DD-PBE0 on r²SCAN geometries predicts that an extra Na atom in organosilicate glass (SiCOH) with CH2 as a quarter of its bridges (charge +1, mean over cells) (remark: not checked against measurements; the glass is a bond-switching model) has a barrier to migrate 10 Å from its lowest site of 0.70 eV.